Computed values

TiRhAl5 (No. 123) / r2SCAN / mean atomic volume 16.0 Å3/atom